{"formula": "a-In-Zn-O (cation ratio In:Zn = 2:1)", "case": "In atom (bonded to 4 O and 1 H; to 5 O without the defect; 1.93 Å from the defect) at an O vacancy holding one H (charge +1; as H on metal; the missing O was bonded to 1 In and 2 Zn; nearest metals Zn at 1.9 Å, In at 1.9 Å, Zn at 2.4 Å, In at 3.4 Å and In at 3.5 Å)", "xc": "r²SCAN", "remark": "not checked against measurements; a learned potential made the glass; without the cell's charged background, about 0.2 eV higher per unit of positive charge; with the core hole its sign may differ", "initial-state In 1s core-level shift (CLS) from the mean In binding energy in the defect-free film [eV]": 0.60, "initial-state ΔBE(In 1s) vs. the same atom without the defect [eV]": 0.51}
{"formula": "amorphous In-Ga-Zn oxide (In:Ga:Zn = 3:2:1)", "case": "In atom (bonded to 6 O; 3.37 Å from the defect) at an O vacancy (charge +2; the missing O was bonded to 1 In, 1 Ga and 2 Zn; nearest metals Ga at 2.3 Å, Zn at 2.3 Å, Zn at 2.5 Å, In at 2.6 Å and Zn at 3.1 Å)", "xc": "r²SCAN", "remark": "not checked against measurements; a learned potential made the glass; without the cell's charged background, about 0.2 eV higher per unit of positive charge; with the core hole its sign may differ", "initial-state In 1s core-level shift (CLS) from the mean In binding energy in the defect-free film [eV]": -0.05, "initial-state ΔBE(In 1s) vs. the same atom without the defect [eV]": -0.01}
{"formula": "a-In-Zn-O (cation ratio In:Zn = 5:1)", "case": "In atom (bonded to 6 O; 3.72 Å from the defect) at an O vacancy (charge +2; the missing O was bonded to 3 In; nearest metals In at 2.3 Å, In at 2.5 Å, In at 2.8 Å, In at 3.2 Å and In at 3.2 Å)", "xc": "r²SCAN", "remark": "not checked against measurements; a learned potential made the glass; without the cell's charged background, about 0.2 eV higher per unit of positive charge; with the core hole its sign may differ", "initial-state In 1s core-level shift (CLS) from the mean In binding energy in the defect-free film [eV]": 0.02, "initial-state ΔBE(In 1s) vs. the same atom without the defect [eV]": 0.28}
{"formula": "a-In-Ga-O (cation ratio In:Ga = 2:1)", "case": "In atom (with a share of the trapped electrons; neighbours O at 2.10, 2.29, 2.37 and 2.45 Å; H at 2.22 Å; nearest metal Ga at 2.71 Å; 1.76 Å from the defect) at an O vacancy with one H 2.8 Å away (charge -1; as H on metal; the missing O was bonded to 2 In and 2 Ga; the metals nearest to the vacant site are In at 1.8 Å, Ga at 1.9 Å, In at 2.2 Å, Ga at 2.5 Å and Ga at 3.6 Å)", "xc": "r²SCAN", "remark": "not checked against measurements; a learned potential made the glass; metals trap two of the electrons, and in HSE06 such forms are almost never as stable as charge +1; includes a lasting rearrangement of the glass; without the cell's charged background, about 0.2 eV higher per unit of positive charge; with the core hole its sign may differ", "initial-state In 1s core-level shift (CLS) from the mean In binding energy in the defect-free film [eV]": 0.48, "initial-state ΔBE(In 1s) vs. the same atom without the defect [eV]": 0.93}
{"formula": "a-InGaZnO (In:Ga:Zn = 3:1:1)", "case": "In atom (bonded to 5 O; 3.69 Å from the defect) at an O vacancy holding one H (charge -1; as H on metal; the missing O was bonded to 2 In and 2 Zn; nearest metals Zn at 1.9 Å, In at 2.2 Å, In at 2.3 Å, Zn at 2.3 Å and Zn at 3.0 Å)", "xc": "r²SCAN", "remark": "not checked against measurements; a learned potential made the glass; it may ionize in a larger cell; metals trap two of the electrons, and in HSE06 such forms are almost never as stable as charge +1; without the cell's charged background, about 0.2 eV higher per unit of positive charge; with the core hole its sign may differ", "initial-state In 1s core-level shift (CLS) from the mean In binding energy in the defect-free film [eV]": -0.17, "initial-state ΔBE(In 1s) vs. the same atom without the defect [eV]": -0.14}
{"formula": "a-InGaZnO (In:Ga:Zn = 2:1:3)", "case": "In atom (bonded to 5 O; to 6 O without the defect; 2.53 Å from the defect) at an O vacancy holding one H (charge -1; as H on metal; the missing O was bonded to 3 In and 1 Zn; nearest metals In at 2.0 Å, Zn at 2.4 Å, In at 2.4 Å, In at 2.5 Å and Zn at 2.9 Å)", "xc": "r²SCAN", "remark": "not checked against measurements; a learned potential made the glass; metals trap two of the electrons, and in HSE06 such forms are almost never as stable as charge +1; includes a lasting rearrangement of the glass; without the cell's charged background, about 0.2 eV higher per unit of positive charge; with the core hole its sign may differ", "initial-state In 1s core-level shift (CLS) from the mean In binding energy in the defect-free film [eV]": 0.33, "initial-state ΔBE(In 1s) vs. the same atom without the defect [eV]": 0.04}
{"formula": "amorphous In-Ga-Zn oxide (In:Ga:Zn = 4:1:1)", "case": "In atom (bonded to 6 O; 3.52 Å from the defect) at an O vacancy with one H 3.2 Å away (charge -1; as H on metal; the missing O was bonded to 2 In, 1 Ga and 1 Zn; the metals nearest to the vacant site are Ga at 1.5 Å, In at 1.9 Å, In at 2.1 Å, Ga at 3.7 Å and In at 3.8 Å)", "xc": "r²SCAN", "remark": "not checked against measurements; a learned potential made the glass; it may ionize in a larger cell; metals trap two of the electrons, and in HSE06 such forms are almost never as stable as charge +1; includes a lasting rearrangement of the glass; without the cell's charged background, about 0.2 eV higher per unit of positive charge; with the core hole its sign may differ", "initial-state In 1s core-level shift (CLS) from the mean In binding energy in the defect-free film [eV]": -0.03, "initial-state ΔBE(In 1s) vs. the same atom without the defect [eV]": -0.10}
{"formula": "a-InGaZnO (In:Ga:Zn = 5:1:6)", "case": "In atom (bonded to 5 O; 3.82 Å from the defect) at an O vacancy with one H 3.7 Å away (charge -1; as H on metal; the missing O was bonded to 2 In and 2 Zn; the metals nearest to the vacant site are Zn at 1.8 Å, In at 2.0 Å, Zn at 2.3 Å, In at 2.7 Å and In at 3.4 Å)", "xc": "r²SCAN", "remark": "not checked against measurements; a learned potential made the glass; it may ionize in a larger cell; metals trap two of the electrons, and in HSE06 such forms are almost never as stable as charge +1; without the cell's charged background, about 0.2 eV higher per unit of positive charge; with the core hole its sign may differ", "initial-state In 1s core-level shift (CLS) from the mean In binding energy in the defect-free film [eV]": -0.02, "initial-state ΔBE(In 1s) vs. the same atom without the defect [eV]": 0.02}
{"formula": "a-In-Ga-O (cation ratio In:Ga = 1:1)", "case": "In atom (bonded to 5 O; 3.81 Å from the defect) at an O vacancy holding one H (charge +1; as H on metal; the missing O was bonded to 1 In and 2 Ga; nearest metals Ga at 1.9 Å, Ga at 1.9 Å, In at 2.4 Å, In at 3.4 Å and Ga at 3.5 Å)", "xc": "r²SCAN", "remark": "not checked against measurements; a learned potential made the glass; without the cell's charged background, about 0.2 eV higher per unit of positive charge; with the core hole its sign may differ", "initial-state In 1s core-level shift (CLS) from the mean In binding energy in the defect-free film [eV]": 0.55, "initial-state ΔBE(In 1s) vs. the same atom without the defect [eV]": 0.03}
{"formula": "glassy In2O3", "case": "In atom (bonded to 6 O; 2.54 Å from the defect) at interstitial H (charge +1; as a hydroxyl; nearest metals In at 2.5 Å, In at 2.6 Å, In at 2.6 Å, In at 3.0 Å and In at 3.4 Å)", "xc": "r²SCAN", "remark": "not checked against measurements; a learned potential made the glass; without the cell's charged background, about 0.2 eV higher per unit of positive charge; with the core hole its sign may differ", "initial-state In 1s core-level shift (CLS) from the mean In binding energy in the defect-free film [eV]": -0.07, "initial-state ΔBE(In 1s) vs. the same atom without the defect [eV]": 0.18}
{"formula": "amorphous In-Zn oxide (In:Zn = 1:2)", "case": "In atom (bonded to 5 O and 1 H; to 6 O without the defect; 2.33 Å from the defect) at an O vacancy with one H 2.9 Å away (charge -1; as H on metal; the missing O was bonded to 1 In and 3 Zn; the metals nearest to the vacant site are Zn at 1.5 Å, Zn at 1.6 Å, Zn at 1.9 Å, In at 2.7 Å and In at 2.9 Å)", "xc": "r²SCAN", "remark": "not checked against measurements; a learned potential made the glass; metals trap two of the electrons, and in HSE06 such forms are almost never as stable as charge +1; without the cell's charged background, about 0.2 eV higher per unit of positive charge; with the core hole its sign may differ", "initial-state In 1s core-level shift (CLS) from the mean In binding energy in the defect-free film [eV]": -0.08, "initial-state ΔBE(In 1s) vs. the same atom without the defect [eV]": 0.27}
{"formula": "a-In-Zn-O (cation ratio In:Zn = 1:1)", "case": "In atom (with a share of the trapped electrons; neighbours O at 2.19, 2.23, 2.25, 2.36 and 2.62 Å; nearest metal Zn at 2.95 Å; 1.92 Å from the defect) at an O vacancy (charge 0; the missing O was bonded to 1 In and 3 Zn; nearest metals In at 1.9 Å, Zn at 2.0 Å, Zn at 2.3 Å, Zn at 2.4 Å and In at 2.9 Å)", "xc": "r²SCAN", "remark": "not checked against measurements; a learned potential made the glass; it may ionize in a larger cell; with the core hole its sign may differ", "initial-state In 1s core-level shift (CLS) from the mean In binding energy in the defect-free film [eV]": 0.28, "initial-state ΔBE(In 1s) vs. the same atom without the defect [eV]": 0.19}